Crystal	Symmetry	Method	Modulus of rigidity (G) [GPa]	Elastic modulus (E) [GPa]
orthorhombic KAgZrTe3	Cmcm, No. 63	r2SCAN+rVV10	18	46
WGeAs	C2/m	GGA-PBEsol	112	275
cubic HfZn	Pm-3m, No. 221	r²SCAN	55	144
rhombohedral NiPtO2	R-3m, No. 166	r²SCAN	83	222